Calculated properties

In the lab, unstrained Al2Cu (Al2Cu type, I4/mcm) shows a band gap of 0 eV (a metal, no gap). We ran HSE on theta-Al2Cu (I4/mcm, No. 140) (-1.5% uniaxial strain parallel to [100]) and found that its calculated energy gap is 0.00 eV. We ran GGA-PBEsol on tetragonal Ag2MgGeS4 (I-42m, No. 121) and found that its calculated energy gap is 0.74 eV. We ran HSE on hexagonal ZrScC4 (P6/mmm, No. 191) (keeping the ZrScB4 lattice) and found that its calculated energy gap is 0.00 eV. When ZrTiCo2 (Fm-3m) (-2.4% biaxial strain in the (111) plane) is calculated with WC, the calculated energy gap is 0.00 eV. We ran DSH on rhombohedral KBiSn2O6 (R3, No. 146) (keeping the KBiTi2O6 lattice) and found that its calculated energy gap is 4.84 eV. When SiSe2 (phase not stated) is measured, the band gap is 2.4 eV. When orthorhombic silicon diselenide is calculated with HSE06@PBE, the calculated energy gap is 2.60 eV. We ran HSE on PbBPO5 (P3121) (-1.2% biaxial strain in the (10-10) plane) and found that its calculated energy gap is 6.09 eV. We ran GGA-PBEsol on CaCu2TiS4 (I222) (at 3 GPa) and found that its calculated energy gap is 0.00 eV.